When HfIrZn (Cmcm) is calculated with DFT (r2SCAN), the total magnetic moment per atom is 0.00 Bohr magnetons per atom.
We ran hybrid DFT (HSE06) on BaCN2 (barium cyanamide) (R-3m) and found that its calculated smallest direct band-gap energy E_g,dir is 5.07 eV.